First-principles data

HSE06 (relaxed in HSE06) run on an O vacancy in amorphous InGaZnO4 (cooled at 270 K/ps), 168-atom sample no. 2 (remark: a learned potential made the glass; not checked against measurements; corrected for the glass's own relaxation) finished: effective long-range hopping barrier with the deepest site as energy zero, charge +2 = 1.62 eV